Calculated properties

1. a free-standing (111) film of 5 cation layers cut from non-polar orthorhombic (Pbcn) ZrO2, indexed on a 5.0 × 5.6 × 5.2 Å cell, with 1 HF taken up on each face per 48 Å² cell: PBEsol on r2SCAN+rVV10 geometries (remark: not checked against measurements; the Pbcn crystal isn't quite a minimum; it may have no barrier to the lower form; sensitive to the arrangement of H; only metastable) magnitude of the difference between its faces' vacuum levels 0.00 eV
2. alpha-quartz SiO2, yttrium-on-silicon substitution, defect charge of -1: DFT (r2SCAN) Bader charge of O (mean over 4 atoms 2.1 Å from the defect's centre) -1.53 e, Bader charge of Si (one atom 3.2 Å from the defect's centre) 3.21 e, Bader charge of Si (mean over 3 atoms 3.3 Å from the defect's centre) 3.21 e, Bader charge of O (mean over 2 atoms 3.4 Å from the defect's centre) -1.62 e, Bader charge of O (one atom 3.5 Å from the defect's centre) -1.62 e, Bader charge of O (mean over 3 atoms 3.6 Å from the defect's centre) -1.62 e
3. amorphous ternary oxide containing indium and gallium in a mole ratio of 2 to 1, O atom (bonded to 2 In and 1 Ga; 3.06 Å from the defect) at interstitial H (charge -1; as H on metal; nearest metals In at 1.9 Å, In at 2.0 Å, In at 2.4 Å, Ga at 2.7 Å and Ga at 3.2 Å): DFT (r2SCAN) (remark: such values missed their lab check; a learned potential made the glass; usually not the lowest form at this charge) quadrupole coupling C_Q of ¹⁷O 5.09 MHz, field-gradient asymmetry η 0.46
4. Ti(NH3)I4* dissociation to Ti(NH3)I3* + I* on the TiN(100) surface exposing both N and Ti: rev-vdW-DF2 (remark: this method puts whole depositions too far uphill) reaction energy (each species adsorbed separately) 0.21 eV
5. amorphous ternary oxide containing indium and zinc in a mole ratio of 1 to 3, O atom (bonded to 1 In and 3 Zn; 2.70 Å from the defect) at an O vacancy (charge 0; the missing O was bonded to 2 In and 2 Zn; nearest metals Zn at 1.6 Å, In at 2.0 Å, Zn at 2.2 Å, In at 2.6 Å and Zn at 2.7 Å): LAK on r2SCAN geometries (remark: such values missed their lab check; a learned potential made the glass; it may ionize in a larger cell) quadrupole coupling C_Q of ¹⁷O 1.76 MHz
6. In-Ga-Zn oxide (amorphous, 1:3:2 metal atomic ratio), 36 Ga atoms, defect-free quenched configuration #3: DFT (r2SCAN) (remark: not checked against measurements; a learned potential made the glass) standard deviation over atoms of the initial-state Ga 1s shift 0.24 eV, lowest initial-state Ga 1s binding-energy shift (relative to their mean) -0.53 eV, highest initial-state Ga 1s binding-energy shift (relative to their mean) 0.44 eV
7. w-AlN:(Ti,C) with Ti substituting 4.17% of cations and C substituting 4.17% of anions, cell and ions relaxed to zero stress, single Al46Ti2C2N46 SQS cell: r2SCAN+rVV10 density 3.305 g/cm³, effective polar phonon frequency (perpendicular to c) 673 cm-1, effective polar phonon frequency (along c) 610 cm-1
8. C2H5(ads) → C2H4(ads) + H(ads) on the Ir(211) surface: rev-vdW-DF2 (remark: not checked against measurements) reaction energy (each species adsorbed separately) -0.71 eV